Task: estimate the MACE-MPA-0 (machine-learned potential) result for Ti₃ZnAl₂ (P4/mmm, no. 123).
Answer: polycrystalline shear modulus in the Voigt-Reuss-Hill approximation 66.24 GPa, VRH-averaged elastic modulus E 168.5 GPa, elastic stiffness constant C11 205.4 GPa, elastic stiffness constant C12 64.74 GPa, elastic stiffness constant C13 101.4 GPa and elastic stiffness constant C33 162.2 GPa

Q: What does SevenNet-0 (machine-learned potential) give for CrGa₄ (Im3̄m, no. 229)?
A: The enthalpy of formation is -0.1 eV per atom.

Task: estimate the SCAN result for WNbRuNi (Pmmm).
Answer: DOS within ~0.2 eV of E_F 0.674 states/eV per atom and mean magnitude of the group velocity on the Fermi surface 5.316 10⁵ m/s

Q: What does rVV10 give for PbBi₂O₄ (R3̄m, no. 166)?
A: The lowest ω_opt(Γ) (< 0 if imaginary) is 35.56 cm⁻¹.